First-principles data

At the r²SCAN+rVV10 level, a shorted capacitor of polar (Pca21) Hf0.5Zr0.5O2 (001) between Mo(110) electrodes (8 cation planes thick, ordered alloy, bcc Mo strained to fit the film, abrupt single-domain model, polarization counted from cubic fluorite, with Sr in place of all the outermost cations and 1 O removed for each outermost cation at its top interface, polarized toward the top interface) (remark: not checked against measurements; the film became distorted at an interface) shows a polarisation perpendicular to the film for its central atomic structure at E = 0, relative to Fm-3m fluorite of 64.5 μC cm⁻², a D (mid-film) of 66.2 μC cm⁻², an out-of-plane lattice strain in the center of the film relative to bulk under the same in-plane strain of -1.0 % and a mean out-of-plane polar cation–anion off-centring in the bulk material of 0.29 Å.